| Formula | Symmetry | Case | Functional | Result |
|---|---|---|---|---|
| Zr5Sb3 | P63/mcm | - | AM05 | average DOS within approximately ±0.4 eV of the Fermi level 0.878 states/eV per atom |
| Ga2In4As5Sb | P2, no. 3 | Al substitutional on In, 1 in 8 | HSE06 | calculated largest energy gap near the Fermi level 0.590 eV; calculated highest occupied to lowest unoccupied eigenvalue gap 0.590 eV |